Relaxed structures from a DFT study of an O vacancy near the interface of orthorhombic HfO2(100) on amorphous SiO2

They can include metastable forms and reference structures, such as a clean host or a free molecule. Learned potentials proposed many of the starting structures, and made any amorphous part.

A periodic cell (Hf50O173Si37), relaxed in HSE06:
260
Lattice="11.2608 0 0 0.0512 11.2991 0 0 0 25.829" pbc="T T T"
O 11.206 10.187 0.02
O 6.759 1.036 0.059
O 9.304 1.859 0.232
O 2.898 5.975 0.154
O 4.969 7.604 0.225
O 0.37 6.745 0.304
O 7.267 8.816 0.255
O 4.934 4.14 0.369
O 2.49 10.891 0.382
Hf 9.094 4.074 0.911
Hf 2.413 1.815 0.951
Hf 1.11 4.948 0.971
Hf 3.58 9.251 1.059
Hf 11.268 8.546 1.183
Hf 6.824 10.668 1.215
Hf 5.916 2.76 1.285
Hf 4.641 5.828 1.292
Hf 10.437 0.583 1.41
Hf 8.217 7.351 1.392
O 8.771 10.681 1.727
O 4.25 1.602 1.765
O 10.875 3.676 1.834
O 6.571 6.181 1.869
O 1.874 8.413 1.877
O 0.947 1.073 2.438
O 7.671 3.308 2.367
O 2.022 3.368 2.437
O 5.33 10.041 2.366
O 9.899 7.886 2.545
O 3.196 5.548 2.637
O 8.868 5.566 2.564
O 4.164 7.861 2.64
O 6.488 0.999 2.674
O 11.005 10.171 2.659
O 0.722 6.112 2.934
O 5.292 4.013 2.973
O 7.495 8.616 2.979
O 3.033 10.685 3.024
O 9.77 1.607 3.082
Hf 4.611 0.503 3.574
Hf 0.263 2.821 3.599
Hf 7.037 5.084 3.618
Hf 2.425 7.285 3.6
Hf 9.245 9.644 3.693
Hf 5.648 8.546 3.944
Hf 7.928 1.791 3.99
Hf 3.431 4.043 3.998
Hf 10.267 6.263 4.007
Hf 1.272 10.821 3.965
O 3.506 1.955 4.448
O 10.313 4.21 4.513
O 5.815 6.49 4.468
O 1.26 8.739 4.494
O 8.076 11.046 4.51
O 0.516 1.272 5.003
O 7.283 3.542 5.018
O 9.537 8.064 5.037
O 5.058 10.308 4.993
O 2.748 5.793 5.098
O 1.682 3.525 5.208
O 8.441 5.795 5.195
O 3.937 8.043 5.236
O 10.679 10.328 5.24
O 6.165 1.287 5.283
O 9.134 2.014 5.733
O 4.671 4.247 5.697
O 0.179 6.506 5.715
O 6.93 8.787 5.669
O 2.458 11.04 5.71
Hf 0.073 8.59 6.247
Hf 2.294 1.781 6.254
Hf 9.068 4.06 6.269
Hf 4.554 6.315 6.256
Hf 6.825 10.843 6.252
Hf 10.321 0.62 6.591
Hf 5.834 2.859 6.638
Hf 1.357 5.106 6.643
Hf 8.086 7.391 6.578
Hf 3.638 9.633 6.593
O 6.394 6.211 7.103
O 1.908 8.525 7.129
O 4.11 1.739 7.169
O 10.893 3.959 7.158
O 8.637 10.787 7.155
O 0.824 1.136 7.57
O 9.859 7.931 7.624
O 5.388 10.205 7.62
O 7.599 3.429 7.686
O 3.139 5.643 7.67
O 8.742 5.663 7.816
O 4.255 7.946 7.84
O 10.994 10.173 7.8
O 6.493 1.156 7.936
O 1.977 3.379 7.916
O 0.76 6.24 8.334
O 7.496 8.531 8.321
O 9.733 1.745 8.405
O 5.231 3.94 8.405
O 3.065 10.78 8.358
Hf 4.714 0.643 8.925
Hf 0.175 2.87 8.922
Hf 6.909 5.199 8.884
Hf 2.488 7.402 8.86
Hf 9.186 9.701 8.855
Hf 1.219 10.776 9.136
Hf 10.165 6.397 9.167
Hf 7.892 1.918 9.323
Hf 3.408 4.024 9.333
Hf 5.674 8.671 9.271
O 5.666 6.578 9.674
O 1.202 8.729 9.658
O 10.275 4.334 9.816
O 8.241 11.222 9.94
O 3.513 1.954 9.972
O 0.631 1.218 10.079
O 2.709 5.817 10.237
O 9.552 8.141 10.218
O 5.151 10.441 10.209
O 10.66 10.343 10.337
O 7.265 3.706 10.38
O 8.369 5.957 10.372
O 3.859 8.177 10.523
O 6.153 1.459 10.589
O 1.596 3.53 10.619
O 6.962 8.928 10.945
O 4.625 4.304 11.031
O 11.248 6.546 11.009
O 9.101 2.209 11.124
O 2.254 10.818 11.111
Hf 4.424 6.393 11.421
Hf 0.1 8.641 11.429
Hf 2.151 1.555 11.493
Hf 8.996 4.267 11.468
Hf 9.927 0.415 11.648
Hf 6.686 10.935 11.639
Hf 1.209 5.253 11.848
Hf 8.188 7.543 11.823
Hf 5.876 3.055 12.079
O 6.341 6.356 12.14
O 1.784 8.227 12.307
Hf 3.306 9.474 12.327
O 10.791 3.985 12.507
O 0.273 1.489 12.58
O 8.413 11.064 12.56
O 2.978 5.819 12.812
O 9.839 8.183 12.88
O 10.931 10.306 12.916
O 3.439 1.024 12.952
O 8.744 5.797 12.957
O 6.058 1.279 13.09
O 5.14 10.377 13.052
O 7.439 3.802 13.194
O 4.583 7.727 13.158
O 1.848 3.289 13.291
Si 0.239 2.86 13.412
O 4.508 3.437 13.549
O 7.254 8.256 13.528
Si 6.068 7.215 13.555
Si 4.763 0.535 13.755
O 0.779 5.853 13.764
Si 10.272 9.291 14.012
Si 7.787 5.148 14.117
O 2.688 9.865 14.199
Si 2.252 6.147 14.307
Si 3.146 3.535 14.369
O 6.451 5.995 14.594
O 10.852 2.623 14.828
O 0.275 8.75 14.844
O 9.142 9.655 15.12
O 2.886 4.917 15.155
O 2.49 7.456 15.202
Si 1.843 8.95 15.21
O 4.759 0.706 15.38
O 2.867 2.387 15.474
O 8.671 4.988 15.456
O 0.308 0.324 16.001
Si 10.95 1.79 16.212
Si 4.111 1.86 16.35
O 9.389 7.401 16.381
O 5.079 3.17 16.532
Si 9.129 8.987 16.614
Si 9.353 5.82 16.682
O 1.749 9.573 16.732
O 9.447 1.58 16.77
O 10.779 5.128 17.027
O 0.539 2.722 17.218
Si 0.493 10.497 17.181
O 7.489 3.135 17.424
O 10.377 9.658 17.405
O 7.752 9.237 17.482
O 3.659 1.412 17.848
Si 6.007 3.634 17.775
Si 8.7 2.281 18.019
Si 11.107 3.915 18.061
O 8.57 5.635 18.06
O 6.044 5.217 18.167
O 0.628 0.067 18.545
O 9.78 3.252 18.735
O 8.112 1.188 19.035
O 5.498 2.781 19.045
Si 7.308 5.883 18.994
Si 7.085 8.998 18.969
O 0.82 4.373 19.235
O 5.461 9.056 19.22
Si 4.212 1.852 19.324
O 7.359 7.452 19.339
O 1.306 6.921 19.663
O 7.728 10.088 20.001
O 4.671 0.522 20.096
O 0.524 9.375 20.065
Si 0.265 10.954 20.055
Si 8.371 0.236 20.32
Si 1.259 5.447 20.324
O 3.258 2.652 20.38
O 7.463 5.087 20.379
O 3.074 8.712 20.428
O 10.009 11.293 20.457
Si 1.531 8.245 20.563
Si 4.679 8.742 20.626
O 2.735 5.128 20.873
O 1.124 0.423 21.124
O 5.133 4.218 21.251
O 5.2 7.383 21.346
Si 3.587 3.885 21.417
Si 6.653 4.514 21.646
O 0.269 5.48 21.613
Si 4.732 0.159 21.675
O 5.039 9.879 21.718
O 7.397 3.131 22.033
O 1.038 7.93 22.075
Si 7.445 1.51 22.197
O 3.368 0.519 22.41
O 5.926 0.97 22.387
Si 1.778 0.657 22.564
O 6.543 5.66 22.801
Si 0.479 6.581 22.792
Si 5.513 6.92 22.872
O 3.335 3.686 23.009
O 1.405 2.11 23.166
O 4.141 6.605 23.648
O 10.377 6.695 23.644
O 1.328 10.85 23.647
O 8.198 1.336 23.651
O 6.228 8.117 23.728
O 1.653 6.198 23.814
Si 2.52 2.844 24.129
Si 2.866 6.906 24.633
O 3.344 1.748 24.959
Si 7.958 1.868 25.146
O 2.709 8.436 25.125
Si 10.172 6.397 25.239
Si 5.901 8.619 25.211
Si 1.193 11.031 25.23
O 7.469 3.366 25.522
O 1.88 3.551 25.497
O 10.664 4.76 25.502
O 5.229 10.048 25.575
O 0.62 1.192 25.745
O 8.623 5.855 25.792
O 9.67 7.94 25.824

A periodic cell (Hf100O347Si74, charge +2), relaxed in HSE06:
521
Lattice="11.312 11.2991 0 -11.2096 11.2991 0 0 0 25.829" pbc="T T T"
O 2.967 5.964 0.033
O -1.561 7.973 0.005
O -2.571 17.044 0.016
O -1.554 19.159 0.014
O -0.022 21.455 0.009
O -0.099 10.229 0.061
O 6.762 12.417 0.148
O 2.996 17.33 0.082
O 5.008 7.623 0.233
O -6.281 7.659 0.201
O -3.97 8.847 0.223
O -1.989 13.386 0.229
O 0.43 6.802 0.28
O 7.298 8.854 0.347
O -4.358 12.32 0.254
O 9.335 13.203 0.263
O -6.101 15.466 0.344
O 0.465 18.053 0.3
O -8.795 10.909 0.396
O 2.442 10.913 0.376
O 4.969 15.483 0.396
Hf -2.148 4.136 0.932
Hf 1.146 5.013 1.008
Hf -8.883 13.115 0.966
Hf 2.47 13.111 0.971
Hf 1.313 16.328 1.031
Hf -7.703 9.274 1.067
Hf 3.584 9.283 1.055
Hf -1.954 15.385 1.067
Hf 0.01 8.573 1.205
Hf 6.807 10.719 1.25
Hf 0.047 19.828 1.188
Hf 4.647 5.842 1.254
Hf 5.948 14.121 1.338
Hf 4.691 17.196 1.285
Hf -3.042 7.377 1.368
Hf -4.435 10.585 1.352
Hf 10.456 11.879 1.415
Hf -5.436 13.987 1.366
Hf -3 18.623 1.412
Hf -0.778 11.928 1.451
O -0.368 3.734 1.849
O 8.749 10.709 1.754
O -2.471 10.77 1.771
O -7.06 12.892 1.831
O 4.298 12.929 1.794
O -4.684 6.229 1.881
O 1.889 8.446 1.87
O -0.225 15.083 1.918
O -4.652 17.491 1.891
O 1.919 19.719 1.877
O -3.618 14.609 2.206
O 0.903 1.073 2.444
O -6.015 10.029 2.414
O 5.331 10.05 2.392
O 7.72 14.644 2.41
O 2.002 3.351 2.476
O 3.128 5.541 2.54
O -1.389 7.927 2.549
O 0.977 12.389 2.459
O 2.107 14.623 2.494
O 3.138 16.829 2.525
O -2.389 5.604 2.556
O -7.1 7.811 2.631
O 4.17 7.853 2.63
O -2.345 16.84 2.622
O -1.328 19.176 2.554
O -0.26 10.214 2.676
O 6.522 12.326 2.718
O -0.228 21.465 2.659
O -4.806 12.28 2.763
O 0.705 6.17 2.923
O -3.807 8.766 2.896
O 7.5 8.582 3.019
O -8.28 10.67 3.042
O 3.03 10.717 3.014
O -1.463 13.031 3.045
O -5.971 15.301 2.978
O 5.327 15.383 2.993
O 0.758 17.468 2.956
O -1.504 1.631 3.08
Hf 0.235 2.828 3.611
Hf -4.209 5.102 3.63
Hf 2.432 7.303 3.592
Hf -6.674 11.778 3.64
Hf 4.662 11.817 3.609
Hf -4.207 16.385 3.617
Hf 2.457 18.601 3.609
Hf 9.227 9.637 3.707
Hf -2.003 9.665 3.716
Hf 0.352 14.136 3.663
Hf 3.39 4.056 3.992
Hf -0.998 6.284 4.016
Hf -5.635 8.546 3.958
Hf 5.648 8.547 3.952
Hf -10.034 10.824 3.984
Hf 1.285 10.828 3.981
Hf -3.304 13.077 3.993
Hf 7.974 13.105 4.011
Hf 3.483 15.353 3.986
Hf -0.949 17.581 4.044
O -0.958 4.233 4.516
O -5.437 6.509 4.474
O 5.797 6.48 4.469
O 1.261 8.749 4.485
O -3.165 11.073 4.531
O 8.071 11.051 4.519
O -7.715 13.281 4.485
O 3.57 13.275 4.479
O -0.872 15.532 4.544
O 1.296 20.045 4.5
O 0.503 1.279 5.019
O -1.729 8.071 5.033
O -6.21 10.302 5.026
O 5.054 10.309 5.005
O 0.566 12.567 5.017
O -3.924 14.826 4.964
O 7.325 14.855 5.034
O 2.748 5.796 5.061
O 2.814 17.088 5.055
O -1.676 19.363 5.057
O 1.66 3.535 5.217
O -2.823 5.807 5.191
O -7.335 8.048 5.229
O 3.93 8.044 5.235
O -0.579 10.33 5.249
O 1.738 14.826 5.226
O -2.79 17.089 5.207
O -0.541 21.629 5.247
O -5.044 12.582 5.332
O 6.213 12.589 5.304
O -4.313 8.795 5.64
O 0.183 6.514 5.713
O 6.919 8.783 5.679
O 2.472 11.046 5.714
O -8.795 11.053 5.705
O -2.073 13.315 5.721
O 9.186 13.322 5.74
O -6.547 15.548 5.695
O 4.719 15.55 5.706
O 0.243 17.816 5.729
Hf -2.196 4.067 6.279
Hf 4.549 6.311 6.257
Hf 0.078 8.592 6.256
Hf -4.438 10.844 6.277
Hf 6.825 10.842 6.265
Hf -8.926 13.093 6.27
Hf 2.358 13.083 6.279
Hf -2.146 15.356 6.271
Hf 4.607 17.61 6.255
Hf 0.116 19.895 6.265
Hf 1.349 5.107 6.646
Hf -3.182 7.394 6.581
Hf -7.635 9.635 6.605
Hf 3.644 9.63 6.603
Hf -0.895 11.924 6.602
Hf 10.364 11.922 6.605
Hf -5.404 14.157 6.648
Hf 5.882 14.163 6.647
Hf 1.403 16.404 6.646
Hf -3.135 18.686 6.59
O -4.865 6.209 7.101
O 1.909 8.529 7.131
O -4.829 17.508 7.108
O 1.961 19.818 7.123
O -0.369 3.962 7.164
O -2.624 10.793 7.165
O 8.636 10.783 7.162
O -7.108 13.035 7.188
O 4.164 13.04 7.192
O -0.318 15.258 7.162
O 0.823 1.129 7.585
O -1.403 7.927 7.616
O -5.875 10.195 7.633
O 5.39 10.201 7.63
O 0.874 12.429 7.573
O 3.183 16.941 7.649
O -1.354 19.22 7.628
O 3.13 5.646 7.658
O -3.628 14.721 7.668
O 7.654 14.722 7.691
O -2.519 5.661 7.807
O -7.003 7.936 7.83
O 4.254 7.945 7.849
O -0.27 10.166 7.797
O -2.481 16.953 7.817
O -0.218 21.467 7.799
O 1.977 3.378 7.919
O 6.548 12.451 7.945
O 2.032 14.669 7.915
O -4.724 12.444 7.959
O 0.763 6.239 8.334
O -3.769 8.535 8.309
O 7.491 8.52 8.328
O 0.813 17.527 8.336
O -1.525 1.738 8.408
O -8.198 10.774 8.359
O 3.068 10.778 8.363
O -1.482 13.042 8.404
O -5.989 15.237 8.413
O 5.283 15.238 8.409
Hf 2.543 18.687 8.849
Hf 0.182 2.863 8.93
Hf -4.344 5.183 8.884
Hf 2.498 7.391 8.866
Hf -2.073 9.693 8.852
Hf 9.182 9.689 8.863
Hf -6.5 11.932 8.94
Hf 4.779 11.926 8.936
Hf 0.227 14.167 8.924
Hf -4.312 16.495 8.89
Hf -10.047 10.777 9.135
Hf 1.219 10.763 9.128
Hf -1.094 6.383 9.159
Hf -1.051 17.681 9.161
Hf -5.591 8.662 9.266
Hf 5.673 8.659 9.288
Hf -3.324 13.215 9.322
Hf 7.951 13.199 9.329
Hf 3.464 15.295 9.337
Hf 3.408 4.016 9.351
O 1.199 8.711 9.649
O 1.262 20.025 9.634
O -5.578 6.57 9.67
O 5.652 6.569 9.684
O -0.983 4.325 9.811
O -0.956 15.619 9.797
O 8.235 11.205 9.939
O -3.008 11.219 9.954
O -7.695 13.248 9.98
O 3.574 13.234 9.993
O 0.623 1.212 10.096
O 0.688 12.504 10.071
O 2.714 5.814 10.244
O -1.714 8.122 10.199
O -6.122 10.425 10.222
O 5.166 10.432 10.214
O 2.781 17.095 10.224
O -1.651 19.425 10.214
O -0.604 10.327 10.325
O -0.547 21.631 10.329
O -2.888 5.935 10.36
O -3.95 14.995 10.372
O 7.327 14.985 10.378
O -2.847 17.249 10.375
O -7.393 8.152 10.498
O 1.595 3.525 10.615
O 3.856 8.18 10.557
O -5.057 12.743 10.602
O 6.217 12.739 10.605
O 1.646 14.818 10.596
O -4.301 8.917 10.942
O 6.976 8.91 10.947
O -0.011 6.537 11.004
O -6.586 15.594 11.048
O 4.696 15.576 11.034
O 0.05 17.828 10.984
O -2.145 2.19 11.126
O -9.001 10.807 11.1
O 2.217 10.777 11.106
O -2.12 13.5 11.127
Hf 4.424 6.393 11.447
Hf 0.104 8.625 11.402
Hf 4.491 17.664 11.407
Hf 0.171 19.918 11.399
Hf -2.253 4.244 11.461
Hf -9.049 12.838 11.499
Hf 2.199 12.819 11.484
Hf -2.22 15.562 11.461
Hf -4.573 10.927 11.642
Hf 6.707 10.9 11.647
Hf -1.305 11.702 11.624
Hf 10.009 11.702 11.656
Hf 1.215 5.25 11.846
Hf -3.089 7.517 11.789
Hf 1.287 16.554 11.82
Hf -3.01 18.83 11.832
O -4.906 6.329 12.133
O 6.344 6.359 12.148
Hf -5.33 14.337 12.092
Hf 5.935 14.308 12.077
O 1.763 8.214 12.333
Hf -7.932 9.437 12.271
O 1.864 19.47 12.255
Hf 3.265 9.483 12.38
O -0.393 15.29 12.44
O -0.449 3.968 12.492
O 0.29 1.477 12.603
O -2.842 11.032 12.572
O 8.442 11.043 12.556
O 0.302 12.768 12.558
O 2.964 5.829 12.829
O -1.453 8.183 12.833
O 3.073 17.056 12.809
O -2.514 5.774 12.939
O -0.317 10.3 12.899
O 3.462 12.17 12.936
O -1.33 19.446 12.857
O -0.221 21.57 12.889
O -6.113 10.346 13.029
O -7.761 12.312 12.954
O -2.453 17.08 12.962
O -6.664 7.704 13.126
O 5.151 10.294 13.053
O 6.092 12.517 13.102
O -5.154 12.553 13.111
O 4.578 7.701 13.206
O 1.927 14.526 13.226
O -3.759 15.088 13.192
O 7.491 15.07 13.195
O 1.9 3.28 13.268
Si 0.306 14.165 13.336
Si 0.289 2.869 13.401
Si -5.19 7.188 13.545
O -3.994 8.219 13.541
O 7.271 8.245 13.534
O 4.544 14.618 13.534
Si 6.077 7.209 13.571
O -6.667 14.744 13.564
Si 4.807 11.746 13.746
O 0.766 5.814 13.774
Si -6.451 11.787 13.754
O 0.867 17.095 13.752
Si -1.024 9.288 13.945
Si -0.861 20.542 13.979
Si -3.478 5.129 14.093
O -8.528 9.801 14.147
Si -3.413 16.432 14.12
Si 2.231 6.126 14.328
O 2.598 9.831 14.276
Si 2.344 17.362 14.298
Si 3.178 3.528 14.374
Si 3.187 14.735 14.353
O -4.82 5.961 14.582
O -4.74 17.281 14.599
O 0.166 8.679 14.828
O -0.31 14.008 14.77
O 0.395 19.978 14.805
O -0.261 2.684 14.857
O 9.227 9.611 15.077
O -2.142 9.684 15.071
O 2.941 16.112 15.147
O 2.899 4.907 15.164
Si 1.716 8.899 15.228
O 2.613 18.676 15.173
Si 1.966 20.169 15.159
O 2.393 7.426 15.269
O -2.577 5.015 15.429
O 4.728 11.84 15.373
O -6.483 11.897 15.385
O 2.85 13.561 15.424
O -8.285 13.687 15.492
O -2.531 16.261 15.465
O -10.713 11.634 15.976
O 0.108 11.625 15.958
Si -0.328 13.183 16.134
Si -0.163 1.783 16.191
Si 4.067 12.997 16.319
Si -7.057 13.092 16.35
O 5.083 14.26 16.449
O -1.733 18.661 16.431
O -1.88 7.429 16.453
Si -2.404 8.942 16.465
O -5.945 14.293 16.452
O 9.619 12.818 16.623
O -1.872 13.15 16.594
Si -1.971 20.27 16.575
Si -1.927 5.803 16.683
O -9.408 9.496 16.673
Si -1.785 17.069 16.672
O 1.429 9.527 16.765
O -0.507 5.126 17.049
O -0.372 16.335 16.977
O -3.9 9.116 17.074
Si 0.695 21.769 17.126
Si 0.299 10.582 17.164
O 0.596 13.955 17.203
O 7.544 14.269 17.234
O 0.588 2.723 17.27
O -0.722 20.982 17.343
O 7.826 9.258 17.357
O -1.37 9.895 17.584
Si 6.056 14.673 17.657
O 3.611 12.617 17.839
Si 8.78 13.451 17.836
Si -5.245 14.928 17.762
O -7.536 12.717 17.868
O -5.039 16.532 17.861
O -2.759 5.598 18.026
O -3.845 14.171 17.964
O 6.019 16.239 18.031
Si -0.193 3.89 18.073
Si -2.432 13.481 18.072
Si -0.068 15.163 18.067
O -2.511 16.781 18.074
O -10.308 11.295 18.49
O 0.48 11.45 18.508
O -1.546 3.169 18.636
Si -4.496 8.817 18.598
O 8.182 12.256 18.718
Si -4.124 5.719 18.833
Si 7.21 8.955 18.845
O -2.606 12.04 18.809
O -1.349 14.438 18.789
Si -3.865 17.128 18.837
O -4.483 7.265 18.865
O 5.6 13.846 18.965
O -6.151 14.533 19.013
O -5.959 9.25 19.131
Si -2.149 10.545 19.084
O -3.797 18.692 19.092
O 0.893 15.696 19.215
O 0.718 4.401 19.277
O 5.63 9.132 19.251
Si 4.236 13.055 19.296
Si -7.123 13.308 19.349
O -3.356 9.586 19.465
O 1.381 6.961 19.615
O 1.469 18.242 19.702
O 1.361 9.595 19.877
O 8.04 9.884 19.876
Si 0.459 10.881 20.043
Si -10.852 10.951 19.972
Si 8.587 11.391 20.011
O 0.546 20.654 20.041
O 4.613 11.725 20.101
O -6.386 12.117 20.14
O 10.168 11.427 20.181
O -3.87 5.159 20.314
Si 1.255 5.494 20.302
O -1.084 10.443 20.261
O -3.922 16.409 20.263
Si 1.307 16.76 20.329
O 3.344 13.93 20.352
Si 1.815 8.218 20.541
O -8.223 8.884 20.549
O -8.103 13.964 20.489
O 3.405 8.364 20.598
Si -6.611 8.944 20.616
Si 1.579 19.581 20.604
Si 4.956 8.758 20.694
O 2.735 5.168 20.849
O 2.731 16.375 20.943
O -9.994 11.668 21.115
O 5.153 15.595 21.142
O 0.896 11.898 21.179
O -6.046 7.585 21.289
O 7.961 12.118 21.28
O 5.652 7.474 21.38
Si 3.647 15.158 21.408
O -6.11 15.453 21.441
Si 3.518 3.919 21.483
O 0.273 5.6 21.588
O -6.095 10.093 21.632
Si -4.575 15.875 21.616
Si 6.636 15.948 21.613
O 0.267 16.823 21.576
Si 4.695 11.482 21.703
Si -6.396 11.667 21.697
O 5.161 9.948 21.784
O 0.994 8.076 21.941
O -3.704 14.533 21.943
O 1.029 19.262 22.094
O 7.34 14.605 22.152
O 3.241 11.677 22.328
O -7.793 11.881 22.431
O 5.703 12.513 22.438
Si 7.243 13.014 22.37
O -5.295 12.507 22.521
Si -9.391 11.95 22.568
Si 1.701 12.016 22.581
O -4.778 5.82 22.728
Si 0.501 6.727 22.736
Si -5.781 7.091 22.812
O -4.562 16.952 22.831
Si 0.492 17.889 22.785
Si 5.703 6.971 22.914
Si -4.073 13.406 23.007
O 3.485 14.932 23.014
O 3.203 3.785 23.07
O 1.391 2.082 23.192
O 1.463 13.487 23.194
O 4.249 6.726 23.568
O -0.83 6.789 23.641
O -9.889 10.834 23.648
O -2.939 12.356 23.646
O 4.149 18.051 23.551
O 1.732 6.378 23.694
O -5.073 8.265 23.697
O 1.18 10.92 23.661
O 8.061 12.743 23.743
O -0.855 17.942 23.665
O 6.402 8.125 23.824
O 1.695 17.521 23.784
Si 2.462 2.862 24.166
Si 2.622 14.16 24.155
O -4.144 14.205 24.486
Si 2.959 6.972 24.563
Si 2.897 18.277 24.577
O 3.384 13.008 24.963
O -7.873 13.104 25.002
O 2.793 8.481 25.118
Si -3.238 12.989 25.123
O 2.739 19.79 25.117
Si -1.047 6.447 25.229
Si -5.36 8.7 25.206
Si -10.086 11.006 25.224
Si 1.127 11.082 25.248
Si 7.956 13.249 25.241
Si 5.963 8.649 25.264
Si -1.013 17.634 25.263
O 1.818 3.554 25.545
O -0.576 4.822 25.521
O 2.017 14.873 25.547
O -6.016 10.115 25.646
O 5.27 10.078 25.593
O 7.494 14.75 25.61
O -0.473 16.043 25.558
O 0.579 1.168 25.734
O -2.618 5.904 25.773
O 0.613 12.545 25.775
